rev-vdW-DF2//PBE0-D3(BJ) predicts that the gas-phase reaction SiI2 → SiI + I has a molar enthalpy of reaction at 298 K of 275.4 kJ mol⁻¹.
r²SCAN-D4//ωB97X-D3(BJ) gives the gas-phase silylation CoCp(CO)2 + SiH4 → Co(SiH3)(CO)2 + CpH (remark: not checked against measurements; a ground state's spin is unsure) an enthalpy change from reactants to products at 298 K of 234.4 kJ mol⁻¹.
PBE0-D3(BJ) gives the gas-phase reaction ZrCl3(NiPr2) → ZrHCl3 + iPrN=CMe2 (remark: not checked against measurements) a reaction enthalpy change, ΔH_rxn (298 K) of 226.2 kJ mol⁻¹ and a ΔS_rxn at 298 K and 1 bar of 197 J/(mol K).
rev-vdW-DF2//PBE0-D3(BJ) gives the gas-phase reaction Al(N(CH3)2)2(Me-amd) → Al(CH3NC(CH2)NCH3)(N(CH3)2) + HN(CH3)2 (Me-amd: N,N'-dimethylacetamidinate) (remark: not checked against measurements) a molar enthalpy of reaction at 298 K of 214.6 kJ mol⁻¹.